Simulation summary

Si(100)-(2×1), with one H on each dimer atom, band of the Si-H stretch of SiH bonded to three Si (one mode per cell) at the reacting site before the step Si-H* + HfCl4 → Si-HfCl3* + HCl, 1.2 nm² cell; r²SCAN+rVV10; ω$_{harm}$ 2156 cm-1; anharmonic frequency (Morse estimate) 2075 cm-1; harmonic frequency with H replaced by D 1551 cm-1
α-cristobalite SiO2(101) with 4.9 single silanols per nm², band of the torsion of OH bonded to Si (2 modes per cell) at the reacting site before the step Hf-O-H* + ZrCl4 → Hf-O-ZrCl3* + HCl (earlier: HfCl4 binds at O-H and loses Cl as HCl, then H2O replaces the grafted group's Cl with OH, releasing HCl (three times)), 1.6 nm² cell; rev-vdW-DF2 (remark: such values missed their lab check in r2SCAN+rVV10); ω$_{harm}$ (intensity-weighted mean) 807 cm-1
β-phase Si$_3$N$_4$ (0001) surface with areal densities of 6.0 NH$_2$/nm² and 6.0 NH/nm², gain peak (mostly the symmetric C-H stretch of CH3 bonded to C) in the infrared difference spectrum (after less before, reacting groups only, field normal to the surface, 20 cm-1 line width) of the step N-H* + Si(nPr)Cl3 → N-Si(nPr)Cl2* + HCl, cell area 1.5 nm²; r²SCAN+rVV10 (remark: such values missed their lab check in r2SCAN+rVV10; the product may have lower forms); ω$_{harm}$ 3012 cm-1
monoclinic hafnium(IV) oxide, $\mathrm{C_{O}}$-$\mathrm{Ta_{Hf}}$ complex, charge +2, at a 3-fold site of O, C1 symmetry, local vibrational mode: the only one, mainly a stretch of O-C; HSE06 at r²SCAN's lattice (remark: its lab check passed, but had no case like this); harmonic vibrational wavenumber 964 cm-1
germanium-I, $\mathrm{N_{Ge}}$-$\mathrm{H_{i}}$ complex, at the measured lattice, charge 0, C3v symmetry, local vibrational mode: the 2nd highest of 4, a bend or wag of H across its bond to N, 2-fold degenerate; HSE06 hybrid DFT; harmonic vibrational frequency (64-site supercell, single k-point) 1099 cm-1